- layered hexagonal Al0.67Sc0.33N alloyed with La (16.7% of the cation sublattice), flat layers imposed, zero pressure, one Al24Sc16La8N48 SQS: r2SCAN+rVV10 ECN of Al 3.9, average length of bonds to Al 1.956 angstrom, ECN of Sc 4.7, average length of bonds to Sc 2.147 angstrom, ECN of La 4.8, average length of bonds to La 2.404 angstrom
- ZB Al0.75Sc0.25N containing germanium dopants on 12.5% of cation sites and compensating cation vacancies at a site fraction of 4.17%, zero pressure, one Al28Sc12Ge6N48 SQS: r2SCAN+rVV10 ECN of Al 3.9, average length of bonds to Al 1.901 angstrom, ECN of Sc 3.9, average length of bonds to Sc 2.066 angstrom, ECN of Ge 3.9, average length of bonds to Ge 1.871 angstrom
- Be-doped wurtzite AlN with 6.25% cation substitution and compensating N vacancies on 2.08% of N sites, zero pressure, one Al45Be3N47 SQS: r2SCAN+rVV10 ECN of Al 3.9, average length of bonds to Al 1.883 angstrom, ECN of Be 3.5, average length of bonds to Be 1.773 angstrom, ECN of N 4.0, average length of bonds to N 1.876 angstrom
- layered hexagonal AlN alloyed with Yb (8.33% of the cation sublattice), flat layers imposed, zero pressure, one Al44Yb4N48 SQS: r2SCAN+rVV10 ECN of Al 4.6, average length of bonds to Al 1.954 angstrom, ECN of Yb 4.9, average length of bonds to Yb 2.173 angstrom, ECN of N 4.5, average length of bonds to N 1.964 angstrom
- Al0.75Sc0.25N (wurtzite), Hf content 6.25% of cation sites, compensating cation vacancies 2.08% of cation sites, (0001) film, -3% biaxial strain, one Al32Sc12Hf3N48 SQS: r2SCAN+rVV10 ECN of Al 4.0, average length of bonds to Al 1.880 angstrom, ECN of Sc 3.9, average length of bonds to Sc 2.055 angstrom, ECN of Hf 4.4, average length of bonds to Hf 2.066 angstrom
- wurtzite Al0.75Sc0.25N with oxygen substituted on 12.5% of anion sites and a compensating cation-vacancy concentration of 4.17% of cation sites, zero pressure, one Al34Sc12N42O6 SQS: r2SCAN+rVV10 ECN of Al 4.0, average length of bonds to Al 1.887 angstrom, ECN of Sc 4.1, average length of bonds to Sc 2.076 angstrom, ECN of N 3.7, average length of bonds to N 1.923 angstrom
- wurtzite-structure AlN containing 8.33 at.% magnesium and 8.33 at.% germanium relative to total cations, zero pressure, one Al40Mg4Ge4N48 SQS: r2SCAN+rVV10 ECN of Al 3.9, average length of bonds to Al 1.888 angstrom, ECN of Mg 4.0, average length of bonds to Mg 2.031 angstrom, ECN of Ge 4.0, average length of bonds to Ge 1.878 angstrom
- Al-doped m-HfO2 (P21/c), 18.8 cat% Al, with 4.69% compensating O vacancies, zero pressure, one Hf26Al6O61 SQS: r2SCAN+rVV10 ECN of Al 5.0, average length of bonds to Al 1.891 angstrom, ECN of Hf 6.4, average length of bonds to Hf 2.107 angstrom, ECN of O 3.1, average length of bonds to O 2.058 angstrom
- indium-doped wurtzite AlN (33.3% of cation sites), (0001) film, -1% biaxial strain, one Al32In16N48 SQS: r2SCAN+rVV10 ECN of Al 4.0, average length of bonds to Al 1.899 angstrom, ECN of In 4.0, average length of bonds to In 2.118 angstrom, ECN of N 3.7, average length of bonds to N 1.942 angstrom
- indium-doped wurtzite Al0.67Sc0.33N (2.08% of cation sites), zero pressure, one Al31Sc16InN48 SQS: r2SCAN+rVV10 ECN of Al 4.0, average length of bonds to Al 1.909 angstrom, ECN of Sc 4.0, average length of bonds to Sc 2.074 angstrom, ECN of In 4.0, average length of bonds to In 2.121 angstrom
- hexagonal layered AlN with the atomic layers fixed flat, ε_xx = ε_yy = 0% referred to the wurtzite phase's (0001) plane: r2SCAN+rVV10 ECN of Al 3.5, average length of bonds to Al 1.821 angstrom, ECN of N 3.5, average length of bonds to N 1.821 angstrom
- rock-salt Al0.75Sc0.25N doped with 12.5 at.% Gd (cation basis), zero pressure, one Al30Sc12Gd6N48 SQS: r2SCAN+rVV10 ECN of Al 5.3, average length of bonds to Al 2.053 angstrom, ECN of Sc 5.6, average length of bonds to Sc 2.183 angstrom, ECN of Gd 5.7, average length of bonds to Gd 2.325 angstrom
- yttrium-doped wurtzite AlN (16.7% of cation sites), (0001) film, +1% biaxial strain, one Al40Y8N48 SQS: r2SCAN+rVV10 ECN of Al 4.0, average length of bonds to Al 1.915 angstrom, ECN of Y 4.1, average length of bonds to Y 2.219 angstrom, ECN of N 3.7, average length of bonds to N 1.933 angstrom
- boron-doped wurtzite Al0.67Sc0.33N (16.7% of cation sites), (0001) film, 0% biaxial strain, one Al24Sc16B8N48 SQS: r2SCAN+rVV10 ECN of Al 4.0, average length of bonds to Al 1.898 angstrom, ECN of Sc 4.1, average length of bonds to Sc 2.094 angstrom, ECN of B 3.1, average length of bonds to B 1.538 angstrom
- zinc blende AlN co-doped with 8.33% Ca and 4.17% V on the cation sites, zero pressure, one Al42Ca4V2N48 SQS: r2SCAN+rVV10 ECN of Al 3.9, average length of bonds to Al 1.896 angstrom, ECN of V 4.0, average length of bonds to V 1.824 angstrom, ECN of Ca 4.0, average length of bonds to Ca 2.232 angstrom
- rock salt AlN with Ca on 4.17% of the cation sites and V on 2.08% of the cation sites, stress-free, one quasi-random Al45Ca2VN48 cell: r2SCAN+rVV10 ECN of Al 5.9, average length of bonds to Al 2.027 angstrom, ECN of V 5.5, average length of bonds to V 1.973 angstrom, ECN of Ca 6.0, average length of bonds to Ca 2.212 angstrom
- zinc blende AlN with In on 16.7% of the cation sites, stress-free, one quasi-random Al40In8N48 cell: r2SCAN+rVV10 ECN of Al 4.0, average length of bonds to Al 1.900 angstrom, ECN of In 4.0, average length of bonds to In 2.118 angstrom, ECN of N 3.8, average length of bonds to N 1.918 angstrom
- wurtzite AlN with La on 8.33% of the cation sites, (0001) film at +1% biaxial strain, one quasi-random Al44La4N48 cell: r2SCAN+rVV10 ECN of Al 4.0, average length of bonds to Al 1.913 angstrom, ECN of La 4.1, average length of bonds to La 2.327 angstrom, ECN of N 3.7, average length of bonds to N 1.917 angstrom
- planar-constrained hexagonal h-Al0.67Sc0.33N with 8.33% of the cations replaced by Mg and 8.33% by Hf, zero pressure, one Al24Sc16Hf4Mg4N48 SQS: r2SCAN+rVV10 ECN of Al 4.4, average length of bonds to Al 1.980 angstrom, ECN of Sc 4.8, average length of bonds to Sc 2.122 angstrom, ECN of Hf 4.9, average length of bonds to Hf 2.098 angstrom
- wurtzite-structure Al0.75Sc0.25N containing 4.17 at.% zinc and 4.17 at.% silicon relative to total cations, zero pressure, one Al32Sc12Si2Zn2N48 SQS: r2SCAN+rVV10 ECN of Al 4.0, average length of bonds to Al 1.898 angstrom, ECN of Si 4.0, average length of bonds to Si 1.779 angstrom, ECN of Sc 4.0, average length of bonds to Sc 2.073 angstrom
- rock-salt phase of Al0.67Sc0.33N containing 6.25 at.% Be (cation basis) with a compensating N-site vacancy fraction of 2.08%, zero pressure, one Al29Sc16Be3N47 SQS: r2SCAN+rVV10 ECN of Al 5.7, average length of bonds to Al 2.058 angstrom, ECN of Sc 5.8, average length of bonds to Sc 2.159 angstrom, ECN of Be 3.0, average length of bonds to Be 1.761 angstrom
- sphalerite-type AlN with Sc occupying 8.33% of the cation sublattice, zero pressure, one Al44Sc4N48 SQS: r2SCAN+rVV10 ECN of Al 4.0, average length of bonds to Al 1.896 angstrom, ECN of Sc 4.0, average length of bonds to Sc 2.052 angstrom, ECN of N 3.9, average length of bonds to N 1.904 angstrom
- wurtzite AlN with Zn on 8.33% of the cation sites and V on 4.17% of the cation sites, stress-free, one quasi-random Al42Zn4V2N48 cell: r2SCAN+rVV10 ECN of Al 4.0, average length of bonds to Al 1.888 angstrom, ECN of Zn 3.9, average length of bonds to Zn 2.014 angstrom, ECN of V 3.9, average length of bonds to V 1.817 angstrom
- layered hexagonal (held flat) AlN with Ca on 8.33% of the cation sites and Ta on 4.17% of the cation sites, stress-free, one quasi-random Al42Ca4Ta2N48 cell: r2SCAN+rVV10 ECN of Al 4.5, average length of bonds to Al 1.957 angstrom, ECN of Ca 4.9, average length of bonds to Ca 2.233 angstrom, ECN of Ta 4.6, average length of bonds to Ta 1.989 angstrom